First-principles data

F on O's site next to interstitial H in alpha-Al2O3 (R-3c) (charge 0, atom: Al with 1 H at 1.73 Å, 5 O at 1.85 to 2.11 Å and 1 F at 2.16 Å, 1.7 Å from the defect) was studied in DFT (r2SCAN), where its ground-state partial charge on aluminum from Bader analysis equals 2.49 e and its Δq_Bader(Al) relative to the pristine bulk equals -0.02 e.
Within r2SCAN on r2SCAN+rVV10 geometries, a surface Al atom (bonded to 3 N, and to N of the adsorbate; level with the adsorbate-free surface's top heavy atom; one of 2 alike) beside reacted SiMe2(NMe2)2 (split into C4H12NSi (on Al and N) and C2H6N (on Al)) on bare AlN (10-10) substrate (adsorbed at an areal density of 1.08/nm²) (remark: other products may be lower) is found to have a Bader effective charge of aluminum in the ground state of 2.39 e, an Al Bader charge (core-hole state, incl. hole charge) of 2.69 e and a CLS_max − CLS_min for Al 2p3/2 over like atoms (initial state) of 0.29 eV.
Within DFT (r2SCAN), an additional Al atom in organosilicate glass (SiCOH) with a 25% fraction of CH2 bridging groups (q = 0, ensemble mean over amorphous models, lowest-energy site in each) (remark: the glass is a bond-switching model) is found to have an electrons lost by Al according to Bader charge analysis of 1.63 e and a total spin moment M_tot of 1 Bohr magnetons.
A surface Al atom (bonded to 6 Al, and to N of the adsorbate; 0.6 Å above the adsorbate-free surface's top heavy atom) beside the adsorbed product of the step Hf(NMe2)4 → Hf(NMe2)3* + NMe2* on Al(111) (clean surface) (adsorbed at an areal density of 0.91/nm²) was studied in r2SCAN on r2SCAN+rVV10 geometries (remark: the product may have lower forms), where its Bader effective charge of aluminum in the ground state equals 0.99 e and its Al Bader charge (core-hole state, incl. hole charge) equals -0.12 e.
Within DFT (r2SCAN), interstitial Al in amorphous LaAlO3 (q = +3, ensemble mean over amorphous models, lowest-energy site in each) (remark: a learned potential made the glass) is found to have an electrons lost by Al according to Bader charge analysis of 2.56 e and a total spin moment M_tot of 0 Bohr magnetons.
Al diffusion by exchange with a vacancy in MoP (P-6m2) (occupying the P lattice site, associated with a missing P atom) was studied in DFT (r2SCAN), where its q_Bader(Al) at the transition state equals 1.53 e, its local magnetic moment on Al in the transition state equals 0.0 Bohr magnetons, its defect relaxation volume in the saddle-point configuration equals 0.0 Å3, its closest Al-Mo contact in the saddle-point configuration equals 2.53 Å and its closest Al-P contact in the saddle-point configuration equals 3.08 Å.
An Al atom (in AlCl2; bonded to 2 Cl, and to 2 F of the surface) of reacted AlCl3 (split into AlCl2F (with F from the slab, on F) and Cl (on Si)) on 2×1-reconstructed Si(100) slab with both atoms of every dimer singly F-terminated (adsorbed at an areal density of 0.85/nm²) was studied in r2SCAN on r2SCAN+rVV10 geometries (remark: other products may be lower), where its Bader effective charge of aluminum in the ground state equals 2.44 e, its Al Bader charge (core-hole state, incl. hole charge) equals 2.72 e and its Bader electrons gained by the adsorbate upon core-hole creation (overestimates the charge transfer) equals 0.25.
A surface Al atom (bonded to 8 Ru and 6 Al; 2.1 Å below the surface's top heavy atom; one of 8 alike) of bare RuAl (110) substrate was studied in r2SCAN on r2SCAN+rVV10 geometries, where its Bader effective charge of aluminum in the ground state equals 2.07 e and its Al Bader charge (core-hole state, incl. hole charge) equals 0.59 e.
Within DFT (r2SCAN), an Al atom (bonded to 4 O at 1.77 to 1.82 Å; 2.1 Å from the defect's centre; 2.5 Å into the amorphous Al2O3 from the electrode's outer plane) at an O vacancy (3.9 Å into the amorphous Al2O3 from the electrode's outer plane) in a stack of amorphous Al2O3 sandwiched between Mo(110) electrodes with 6.2 additional O atoms/nm² (remark: one small model of the interface; the stack has a lower, rebuilt form; includes a wider rearrangement of the stack) is found to have a Bader atomic charge Q_B(Al) in the electronic ground state of 2.54 e and a number of extra electrons on the core-ionised atom in bands within approximately 1 eV of the Fermi level of 0.08.
An Al atom (bonded to 3 C, and to O of the surface) of intact adsorbed AlMe3 on amorphous SiO2 surface at a coverage of 4.1 OH per nm² (adsorbed at an areal density of 0.69/nm²) was studied in r2SCAN on r2SCAN+rVV10 geometries (remark: one small patch, and a learned potential made the glass; the surface is metastable, as it has a lower form; at best metastable, as a reacted form is lower), where its Bader effective charge of aluminum in the ground state equals 2.31 e, its Al Bader charge (core-hole state, incl. hole charge) equals 2.42 e and its Bader electrons gained by the adsorbate upon core-hole creation (overestimates the charge transfer) equals 0.11.
Within DFT (r2SCAN), Hf-site Al neighboring Hf-site Sn in monoclinic HfO2 (charge -3, atom: Al with 6 O at 1.84 to 2.17 Å, part of the defect) is found to have a ground-state partial charge on aluminum from Bader analysis of 2.52 e.
As-site O in B3 AlAs (charge -1, atom: Al with 1 O at 1.98 Å, 3 As at 2.62 to 2.86 Å and 1 Al at 2.75 Å, 2.0 Å from the defect) was studied in DFT (r2SCAN), where its ground-state partial charge on aluminum from Bader analysis equals 1.66 e and its Δq_Bader(Al) relative to the pristine bulk equals -0.33 e.